First-principles data

- chalcopyrite AGSe: hybrid DFT (HSE06) theoretical band gap 1.40 eV [measured: band gap = 1.74 eV (chalcopyrite, direct)]
- RbIn$_{8}$As$_{7}$Te$_{2}$ (#115): hybrid DFT (HSE06) theoretical band gap 0.49 eV
- LaZnSi (#187): DFT (r2SCAN) theoretical band gap 0.00 eV
- Cu3Ga7Al4(NH3)4Te2Se16 (C2): hybrid DFT (HSE06) theoretical band gap 1.25 eV
- Cs3BiO3 (P213): hybrid DFT (HSE06) theoretical band gap 4.17 eV
- Ta2WO8 (Cmcm): hybrid DFT (HSE06) theoretical band gap 3.18 eV
- ThNiAuGaAl (#129): DFT (r2SCAN) theoretical band gap 0.00 eV
- Sr$_{2}$ZnO$_{3}$ (#15): hybrid DFT (HSE06) theoretical band gap 4.16 eV
- orthorhombic chromium molybdate: hybrid DFT (HSE06) theoretical band gap 4.14 eV
- Ba$_{4}$AgPd$_{2}$O$_{6}$Br$_{2}$ (#139): r²SCAN+rVV10 theoretical band gap 0.00 eV
- NaCaZnSiC$_{6}$ (#156): DFT (r2SCAN) theoretical band gap 0.00 eV
- AgIn(CO$_{3}$)$_{2}$ (#176): G0W0 with spin-orbit coupling theoretical band gap 5.12 eV